Calculated properties

According to LC-ωPBE-D3(BJ)/SMD//B3LYP-D4, aqueous-phase scission of the indium–phosphorus bond in In(OH)<sub>2</sub>(H<sub>2</sub>O)-PH<sub>2</sub> (a molecular model for InP) by the OH⁻ ion (2 further explicit waters, etchant at 1 mol/L, hydrolysis) (remark: this method missed its lab check; the metal has fewer neighbors than in many solids, so may react far more easily than its film; the metal may hold too few waters; ωB97M-V's barriers on metals are below measured ones) has a Gibbs free energy barrier at 25 °C (largest rise from the reactants or any preceding minimum) of 109.6 kJ mol⁻¹ and a log10 of the per-bond transition state theory rate in s⁻¹ at 25 °C in 1 M etchant of -6.4.
According to LC-ωPBE-D3(BJ)/SMD//B3LYP-D4, the aqueous cleavage of the Si-O bond of Si(CH3)2-O in the ring Si(CH3)2O(SiH2O) (a cluster model of a low-k organosilicate) by H3PO4 (3 further explicit waters, etchant at 1 mol/L, an alternative to the lowest path found, associative path) (remark: this method missed its lab check) has a Gibbs free energy barrier at 25 °C (largest rise from the reactants or any preceding minimum) of 57.8 kJ mol⁻¹.
At the PBE0-D3(BJ)/SMD//B3LYP-D4 level, Si–Si bond breaking by HF attack on SiH<sub>2</sub>(SiH<sub>3</sub>)-SiH<sub>3</sub> in water (cluster model for Si) (4 further explicit waters, etchant at 1 mol/L, an alternative to the lowest path found, associative path) (remark: this method missed its lab check) shows a Gibbs free energy barrier at 25 °C (largest rise from the reactants or any preceding minimum) of 115.9 kJ mol⁻¹.
At the LC-ωPBE-D3(BJ)/SMD//B3LYP-D4 level, the aqueous cleavage of the Si-N bond of SiF2-NH in the ring SiF2NH(SiH2NH)3 (a cluster model of silicon nitride) by OH⁻ (3 further explicit waters, etchant at 1 mol/L, a second alternative to the lowest path found, associative path) (remark: this method missed its lab check; ωB97M-V's Si-N barriers are far below those from measured etch rates) shows a Gibbs free energy barrier at 25 °C (largest rise from the reactants or any preceding minimum) of 60.8 kJ mol⁻¹.
At the LC-ωPBE-D3(BJ)/SMD//B3LYP-D4 level, the aqueous-phase hydrolysis of the Hf-O linkage by H<sub>3</sub>O⁺ in the Hf(OH)F<sub>2</sub>-OHf(OH)<sub>3</sub> cluster representing HfO<sub>2</sub> (3 further explicit waters, etchant at 1 mol/L, hydrolysis) (remark: this method missed its lab check; the metal has fewer neighbors than in many solids, so may react far more easily than its film; the metal may hold too few waters; ωB97M-V's barriers on metals are below measured ones; forms with a further bridge, which can be much lower, were left out) shows a Gibbs free energy barrier at 25 °C (largest rise from the reactants or any preceding minimum) of 69.2 kJ mol⁻¹ and a log10 of the per-bond transition state theory rate in s⁻¹ at 25 °C in 1 M etchant of 0.7.
According to r²SCAN-D4/SMD//B3LYP-D4, Si–N bond cleavage in SiF<sub>3</sub>-NHCH<sub>3</sub> (a cluster model of SiCN) by HF in aqueous solution (3 further explicit waters, etchant at 1 mol/L, an alternative to the lowest path found, associative path) (remark: this method missed its lab check; rough, as a constrained structure stands in for a saddle; ωB97M-V's Si-N barriers are far below those from measured etch rates) has a Gibbs free energy barrier at 25 °C (largest rise from the reactants or any preceding minimum) of 72.1 kJ mol⁻¹.
At the r²SCAN-D4/SMD//B3LYP-D4 level, the aqueous cleavage of the In-O bond of InCl2(H2O)-OIn(OH)2(H2O) (a cluster model of In2O3) by F⁻ (3 further explicit waters, etchant at 1 mol/L, a path on which the metal first binds the new group) (remark: this method missed its lab check; the metal has fewer neighbors than in many solids, so may react far more easily than its film; the metal may hold too few waters; ωB97M-V's barriers on metals are below measured ones; forms with a further bridge, which can be much lower, were left out) shows a Gibbs free energy barrier at 25 °C (largest rise from the reactants or any preceding minimum) of 40.7 kJ mol⁻¹ and a log10 of the per-bond transition state theory rate in s⁻¹ at 25 °C in 1 M etchant of 5.7.
According to LC-ωPBE-D3(BJ)/SMD//B3LYP-D4, the aqueous cleavage of the In-As bond of In(OH)2(H2O)-AsH2 (a cluster model of InAs) by HF (2 further explicit waters, etchant at 1 mol/L, an alternative to the lowest path found, a path on which the metal first binds the new group) (remark: this method missed its lab check; rough, as a constrained structure stands in for a saddle; the metal has fewer neighbors than in many solids, so may react far more easily than its film; the metal may hold too few waters; ωB97M-V's barriers on metals are below measured ones) has a Gibbs free energy barrier at 25 °C (largest rise from the reactants or any preceding minimum) of 87.8 kJ mol⁻¹.
According to ωB97M-V/C-PCM//B3LYP-D4, the aqueous cleavage of the Si-O bond of Si(C(CH3)3)(OH)2-OSiH3 (a cluster model of a low-k film or a silane's monolayer) by HF (3 further explicit waters, etchant at 1 mol/L, an alternative to the lowest path found, associative path) (remark: this method missed its lab check) has a Gibbs free energy barrier at 25 °C (largest rise from the reactants or any preceding minimum) of 95.6 kJ mol⁻¹.
At the r²SCAN-D4/SMD//B3LYP-D4 level, the aqueous Ge–Si oxidation reaction between H<sub>2</sub>O<sub>2</sub> and the GeH<sub>2</sub>F–SiH<sub>3</sub> molecular cluster model of SiGe (3 further explicit waters, etchant at 1 mol/L, multistep oxidation) (remark: this method missed its lab check; another saddle is lower in this method; ωB97M-V's barriers for Ge and SiGe are far above those from measured etch rates) shows a Gibbs free energy barrier at 25 °C (largest rise from the reactants or any preceding minimum) of 76.5 kJ mol⁻¹ and a log10 of the per-bond transition state theory rate in s⁻¹ at 25 °C in 1 M etchant of -0.6.
At the ωB97M-V/C-PCM//B3LYP-D4 level, neutral aqueous hydrolysis of Si(GeH<sub>3</sub>)(OH)<sub>2</sub>–GeH<sub>3</sub> (a cluster mimicking SiGe) at the Si–Ge bond (6 further explicit waters, in pure water, an alternative to the lowest path found, direct path with no adduct) (remark: this method missed its lab check; ωB97M-V's barriers for Ge and SiGe are far above those from measured etch rates) shows a Gibbs free energy barrier at 25 °C (largest rise from the reactants or any preceding minimum) of 79.5 kJ mol⁻¹.
According to PBE0-D3(BJ)/SMD//B3LYP-D4, the aqueous cleavage of the Si-H bond of Si(OH)3-H by F⁻ with NH4⁺ (3 further explicit waters, etchant at 1 mol/L, its parts already together, associative path) (remark: this method missed its lab check) has a Gibbs free energy barrier at 25 °C (largest rise from the reactants or any preceding minimum) of 69.8 kJ mol⁻¹ and a common logarithm of the transition-state theory (TST) rate per bond per second with 1 molar pre-associated etchant at 25 °C of 0.6.
According to ωB97M-V/C-PCM//B3LYP-D4, the aqueous oxidation of the Si-Si bond of SiH(OSiH3)2-SiH3 (a cluster model of silicon's native oxide) by H2O2 with HF (3 further explicit waters, etchant at 1 mol/L, its parts already together, one-step oxidation) (remark: this method missed its lab check) has a Gibbs free energy barrier at 25 °C (largest rise from the reactants or any preceding minimum) of 122.7 kJ mol⁻¹ and a common logarithm of the transition-state theory (TST) rate per bond per second with 1 molar pre-associated etchant at 25 °C of -8.7.
At the LC-ωPBE-D3(BJ)/SMD//B3LYP-D4 level, the wet-etch reaction in which aqueous H<sub>2</sub>F<sub>3</sub>⁻ cleaves the Si-O bond of Si(OH)<sub>3</sub>-OPO(OH)<sub>2</sub> (a molecular model of phosphosilicate glass) (3 further explicit waters, etchant at 1 mol/L, associative path) (remark: this method missed its lab check) shows a Gibbs free energy barrier at 25 °C (largest rise from the reactants or any preceding minimum) of 41.0 kJ mol⁻¹ and a log10 of the per-bond transition state theory rate in s⁻¹ at 25 °C in 1 M etchant of 5.6.
At the r²SCAN-D4/SMD//B3LYP-D4 level, the SiH<sub>3</sub>-SiH<sub>3</sub> silicon cluster model with its Si-Si bond oxidized by Br<sub>2</sub> in aqueous solution (3 further explicit waters, etchant at 1 mol/L, one-step oxidation) (remark: this method missed its lab check) shows a Gibbs free energy barrier at 25 °C (largest rise from the reactants or any preceding minimum) of 52.4 kJ mol⁻¹ and a log10 of the per-bond transition state theory rate in s⁻¹ at 25 °C in 1 M etchant of 3.6.
According to ωB97M-V/C-PCM//B3LYP-D4, the breaking by HF<sub>2</sub>⁻ in the presence of NH<sub>4</sub>⁺, in water, of the Si-Si bond of a corner SiH-Si on a ten-atom silicon cage capped with H (a (111)-face cluster model of silicon) (3 further explicit waters, etchant at 1 mol/L, its parts already together, an alternative to the lowest path found, direct path with no adduct) (remark: this method missed its lab check) has a Gibbs free energy barrier at 25 °C (largest rise from the reactants or any preceding minimum) of 127.4 kJ mol⁻¹.
According to ωB97M-V/C-PCM//B3LYP-D4, neutral aqueous hydrolysis of Zn(OH)(H<sub>2</sub>O)<sub>2</sub>–SH (a cluster mimicking ZnS) at the Zn–S bond (3 further explicit waters, in pure water, hydrolysis) (remark: this method missed its lab check; the metal has fewer neighbors than in many solids, so may react far more easily than its film; the metal may hold too few waters; ωB97M-V's barriers on metals are below measured ones) has a Gibbs free energy barrier at 25 °C (largest rise from the reactants or any preceding minimum) of 62.9 kJ mol⁻¹ and a common logarithm of the transition-state theory (TST) rate per bond per second in pure water at 25 °C of 1.8.
At the LC-ωPBE-D3(BJ)/SMD//B3LYP-D4 level, H<sub>3</sub>PO<sub>4</sub>-mediated Ge–O cleavage of Ge(OH)<sub>2</sub>F-OSiH<sub>3</sub> in water (cluster model for the oxide of SiGe) (3 further explicit waters, etchant at 1 mol/L, associative path) (remark: this method missed its lab check) shows a Gibbs free energy barrier at 25 °C (largest rise from the reactants or any preceding minimum) of 55.9 kJ mol⁻¹ and a log10 of the per-bond transition state theory rate in s⁻¹ at 25 °C in 1 M etchant of 3.0.
According to PBE0-D3(BJ)/SMD//B3LYP-D4, hydrolysis of Ge(SiH<sub>3</sub>)<sub>2</sub>(OH)–SiH<sub>3</sub> (a cluster mimicking SiGe) at the Ge–Si bond promoted by NH<sub>3</sub>(aq) (3 further explicit waters, etchant at 1 mol/L, associative path) (remark: this method missed its lab check; ωB97M-V's barriers for Ge and SiGe are far above those from measured etch rates) has a Gibbs free energy barrier at 25 °C (largest rise from the reactants or any preceding minimum) of 117.2 kJ mol⁻¹ and a log10 of the per-bond transition state theory rate in s⁻¹ at 25 °C in 1 M etchant of -7.7.
At the DLPNO-CCSD(T)/CBS//B3LYP-D4 plus ωB97M-V/SMD solvation level, the Si-Si cleavage reaction between F⁻(aq) and the Si(SiH<sub>3</sub>)(OH)<sub>2</sub>-SiH<sub>3</sub> cluster model of silicon (4 further explicit waters, etchant at 1 mol/L, associative path) (remark: this method missed its lab check) shows a Gibbs free energy barrier at 25 °C (largest rise from the reactants or any preceding minimum) of 45.5 kJ mol⁻¹ and a log10 of the per-bond transition state theory rate in s⁻¹ at 25 °C in 1 M etchant of 4.8.
At the r²SCAN-D4/SMD//B3LYP-D4 level, Si-Si bond cleavage in SiH<sub>2</sub>F-SiH<sub>3</sub> (a cluster model of silicon) by NH<sub>2</sub>O⁻ in aqueous solution (3 further explicit waters, etchant at 1 mol/L, associative path) (remark: this method missed its lab check; rough, as its top isn't a saddle) shows a maximum Gibbs energy rise from the reactants or any on- or off-path minimum to a later transition state at 25 °C of 70.5 kJ mol⁻¹ and a log10 of the per-bond transition state theory rate in s⁻¹ at 25 °C in 1 M etchant of 0.4.
According to PBE0-D3(BJ)/SMD//B3LYP-D4, the oxidation of the Ge–Si bond in GeH<sub>2</sub>(SiH<sub>3</sub>)-SiH<sub>3</sub> (a cluster model of SiGe) by aqueous H<sub>2</sub>O<sub>2</sub> in the presence of H<sub>3</sub>O⁺ (3 further explicit waters, etchant at 1 mol/L, its parts already together, one-step oxidation) (remark: this method missed its lab check; ωB97M-V's barriers for Ge and SiGe are far above those from measured etch rates) has a Gibbs free energy barrier at 25 °C (largest rise from the reactants or any preceding minimum) of 121.0 kJ mol⁻¹ and a common logarithm of the transition-state theory (TST) rate per bond per second with 1 molar pre-associated etchant at 25 °C of -8.4.
At the PBE0-D3(BJ)/SMD//B3LYP-D4 level, aqueous-phase scission of the germanium–oxygen bond in Ge(OH)<sub>3</sub>-OGe(OH)<sub>3</sub> (a molecular model for GeO<sub>2</sub>) by the OH⁻ ion (6 further explicit waters, etchant at 1 mol/L, associative path) (remark: this method missed its lab check) shows a Gibbs free energy barrier at 25 °C (largest rise from the reactants or any preceding minimum) of 17.4 kJ mol⁻¹ and a log10 of the per-bond transition state theory rate in s⁻¹ at 25 °C in 1 M etchant of 9.7.
According to ωB97M-V/SMD//B3LYP-D4, the aqueous-phase Si-H oxidation of SiH<sub>3</sub>-H by H<sub>2</sub>O<sub>2</sub> with HF (3 further explicit waters, etchant at 1 mol/L, its parts already together, one-step oxidation) (remark: this method missed its lab check) has a Gibbs free energy barrier at 25 °C (largest rise from the reactants or any preceding minimum) of 139.8 kJ mol⁻¹ and a common logarithm of the transition-state theory (TST) rate per bond per second with 1 molar pre-associated etchant at 25 °C of -11.7.
According to LC-ωPBE-D3(BJ)/SMD//B3LYP-D4, H<sub>3</sub>PO<sub>4</sub>-aided aqueous hydrolysis of Si-O in Si(C<sub>6</sub>H<sub>5</sub>)(OH)<sub>2</sub>-OSiH<sub>3</sub>, a cluster model of a low-κ film or a silane monolayer (3 further explicit waters, etchant at 1 mol/L, associative path) (remark: this method missed its lab check) has a Gibbs free energy barrier at 25 °C (largest rise from the reactants or any preceding minimum) of 80.5 kJ mol⁻¹ and a log10 of the per-bond transition state theory rate in s⁻¹ at 25 °C in 1 M etchant of -1.3.
At the ωB97M-V/SMD//B3LYP-D4 level, the aqueous cleavage of the Sn-O bond of Sn(OH)3-OZn(OH)(H2O)2 (a cluster model of an oxide of In, Ga, Zn or Sn, such as IGZO or ITO) by oxalic acid (3 further explicit waters, etchant at 1 mol/L, an alternative to the lowest path found, a path on which the metal first binds the new group) (remark: this method missed its lab check; the metal has fewer neighbors than in many solids, so may react far more easily than its film; the metal may hold too few waters; ωB97M-V's barriers on metals are below measured ones; forms with a further bridge, which can be much lower, were left out) shows a Gibbs free energy barrier at 25 °C (largest rise from the reactants or any preceding minimum) of 47.1 kJ mol⁻¹.
According to LC-ωPBE-D3(BJ)/SMD//B3LYP-D4, Ge–O bond cleavage in Ge(OH)<sub>3</sub>-OGe(OH)<sub>3</sub> (a cluster model of GeO<sub>2</sub>) by H<sub>3</sub>PO<sub>4</sub> in aqueous solution (1 further explicit water, etchant at 1 mol/L, an alternative to the lowest path found, associative path) (remark: this method missed its lab check) has a Gibbs free energy barrier at 25 °C (largest rise from the reactants or any preceding minimum) of 42.0 kJ mol⁻¹.
According to r²SCAN-D4/SMD//B3LYP-D4, the aqueous Ge–Se oxidation reaction between H<sub>2</sub>O<sub>2</sub> and the GeH<sub>2</sub>(OH)–SeGeH<sub>3</sub> molecular cluster model of GeSe (3 further explicit waters, etchant at 1 mol/L, a second alternative to the lowest path found, multistep oxidation) (remark: this method missed its lab check) has a Gibbs free energy barrier at 25 °C (largest rise from the reactants or any preceding minimum) of 82.6 kJ mol⁻¹.
According to ωB97M-V/SMD//B3LYP-D4, acid hydrolysis of the Si–N bond in the silicon nitride cluster model Si(NH<sub>2</sub>)<sub>3</sub>-NH<sub>2</sub> by H<sub>3</sub>O⁺ in aqueous solution (4 further explicit waters, etchant at 1 mol/L, an alternative to the lowest path found, associative path) (remark: this method missed its lab check; a structure keeps a stray imaginary mode; ωB97M-V's Si-N barriers are far below those from measured etch rates) has a Gibbs free energy barrier at 25 °C (largest rise from the reactants or any preceding minimum) of 37.9 kJ mol⁻¹.
According to r²SCAN-D4/SMD//B3LYP-D4, the aqueous-phase hydrolysis of the Si-O linkage by H<sub>3</sub>O⁺ in the Si(OH)<sub>3</sub>-OSiH<sub>3</sub> cluster representing SiO<sub>2</sub> (6 further explicit waters, etchant at 1 mol/L, associative path) (remark: this method missed its lab check; probably too high, as the hydronium must stay beside the bond) has a Gibbs free energy barrier at 25 °C (largest rise from the reactants or any preceding minimum) of 65.3 kJ mol⁻¹ and a log10 of the per-bond transition state theory rate in s⁻¹ at 25 °C in 1 M etchant of 1.4.
According to ωB97M-V/SMD//B3LYP-D4, the oxidation of the Si–C bond in Si(OH)F<sub>2</sub>-CH<sub>3</sub> (a cluster model of a low-k organosilicate dielectric) by aqueous H<sub>2</sub>O<sub>2</sub> (3 further explicit waters, etchant at 1 mol/L, an alternative to the lowest path found, multistep oxidation) (remark: this method missed its lab check) has a Gibbs free energy barrier at 25 °C (largest rise from the reactants or any preceding minimum) of 149.1 kJ mol⁻¹.
At the DLPNO-CCSD(T)/CBS//B3LYP-D4 plus ωB97M-V/SMD solvation level, the aqueous oxidation of the Si-H bond of SiH2(CH3)-H (a cluster model of hydrogen-rich SiC or SiCO) by peracetic acid (3 further explicit waters, etchant at 1 mol/L, multistep oxidation) (remark: this method missed its lab check) shows a Gibbs free energy barrier at 25 °C (largest rise from the reactants or any preceding minimum) of 144.3 kJ mol⁻¹ and a log10 of the per-bond transition state theory rate in s⁻¹ at 25 °C in 1 M etchant of -12.5.